Simulation summary

amorphous In-Ga-Zn oxide (In:Ga:Zn = 2:1:1), O atom (bonded to 1 Ga and 3 Zn; 3.44 Å from the defect) at interstitial H (charge -1; as a hydroxyl; nearest metals Ga at 2.4 Å, In at 2.7 Å, In at 2.9 Å, Zn at 2.9 Å and In at 3.1 Å)
functional: r²SCAN
remark: such values missed their lab check; a learned potential made the glass; the structure isn't a minimum in HSE06; it may ionize in a larger cell; metals trap two of the electrons, and in HSE06 such forms are almost never as stable as charge +1; includes a lasting rearrangement of the glass
NQCC C_Q for ¹⁷O: 4.83 MHz
asymmetry η_Q of the quadrupole coupling tensor: 0.09

freestanding (111)-oriented HfO2 thin film 5 cation layers thick, cut from the ferroelectric orthorhombic Pca2_1 phase, polar c axis, coverage of 3 HCl per 45 Å² on each face
functional: one-shot HSE06 on r2SCAN+rVV10 orbitals and geometries
remark: not checked against measurements
total energy of the corresponding bulk phase relative to the bulk m-phase (P21/c): 71.9 meV per cation